First-principles data

[r2SCAN+D3(BJ)] delafossite AlCuO2 (11-20) (R-3m), 5.7 Å film: electron affinity = 2.81 eV
[r2SCAN+D3(BJ)] rhombohedral Be2MgS5Zn2 (11-20) (R3m), 5.5 Å film: electron affinity = 3.35 eV
[PBEsol] monoclinic As2K (110) (C2/m), 13.7 Å film: electron affinity = 3.40 eV
[SCAN+rVV10] RbCaF3 (P4/mbm), (101) surface, 14.5 Å film: electron affinity = 1.62 eV
[LDA] As2Ge2KNa, film, in (11-20) orientation,, about 8 Å thick, with Ag for the outermost Na (remark: doubtful: the cells may differ in a second way, such as a distortion that only some of them made, so their differences needn't come from the stated change): electron affinity = 2.95 eV
[HSE06] monoclinic Br3HgRb (001) (C2/m), 15.3 Å film: electron affinity = 3.52 eV
[r²SCAN] tetragonal LiN2U (001) (I41/amd), 11.0 Å film: electron affinity = 1.85 eV
[HISS] CaPb2Te3, film, in (010) orientation,, about 10 Å thick: electron affinity = 3.26 eV